We ran rev-vdW-DF2 on CH₂C adsorbed on Ti₅Si₃(0001) exposing both Si and Ti atoms (remark: the program warned about an electronic state; an adsorbed atom has sunk below the surface) and found that its ΔΦ upon adsorption (1 adsorbate per 1.44 nm²) is -0.19 eV and its highest harmonic vibrational frequency of the adsorbate is 2639 cm⁻¹.